With PBEsol, we obtain for a neutral vacant aluminum site (VAl) (site 2 of 2) in Al2InN6Sc3 [P3m1] (calculated in a cell of 48 atoms) (remark: doubtful: the moment doesn't fit the electron count, so bands are partly filled on this k-mesh) a theoretical HOMO-LUMO gap of 0.000 eV.
As measured, Bi2O3 (P21/c) has a formation enthalpy of -573.9 kJ/mol, or -1.19 eV/atom. Calculations on alpha-bismuth oxide with PBEsol yield a formation energy per atom of -1.2 eV atom⁻¹.
With PBE, we obtain for neutral antisite gallium on the indium sublattice (GaIn) in As2Ga2InSb [P3m1] (24 atoms per supercell, pure elements as reference) (remark: doubtful: it includes the strain energy of another functional's geometry) an E_f of -0.6 eV.
Calculations on Al5IrNi2Pt2 [Cm] with MACE-MPA-0 (machine-learned potential) yield a cell volume per atom of 15 Å3/atom.
With PBEsol, we obtain for a neutral vacant oxygen site (VO) (site 3 of 4) in ordered Hf0.5Zr0.5O2 [P2_1/m] (calculated in a cell of 24 atoms) an average outward displacement of the defect's nearest neighbors of -0.043 Å and a maximum host-atom displacement Δr_max of 0.095 Å.
Calculations on oxygen on the nitrogen site (ON) (site 2 of 2) in CN3Ti4 [R-3m] (x_O = 16.7%) with PBE yield a DOS within ~0.4 eV of E_F of 0.437 states/eV per atom.
With rVV10, we obtain for a neutral Pd-on-Se antisite in PdSe2 [Pbca] (24-atom cell) a DOS within ~0.4 eV of E_F of 0.616 states/eV per atom.
With PBEsol, we obtain for the (010) surface plane of CoGeNiSi [Pmn2_1] (d_slab = 15.8 Å) a DOS within ~0.2 eV of E_F of 0.561 states/eV per atom.
Calculations on MgAgAs-type AuScSn with HSE06 yield a theoretical bandgap energy of 0.3 eV.
With PBE, we obtain for TaNb2N3 [Cm] (remark: doubtful) a DOS within ~0.2 eV of E_F of 0.083 states/eV per atom.
Calculations on the (001) surface plane of NaH (sodium hydride) [Fm-3m] (d_slab = 21.6 Å) with PBE yield a theoretical lowest direct bandgap of 3.744 eV.
With vdW-DF2, we obtain for the (010) surface plane of O5TaV [P2_1/m] (d_slab = 9.3 Å) (remark: doubtful: it includes the strain energy of another functional's geometry) a surface energy per unit area of 0.7 J/m^2.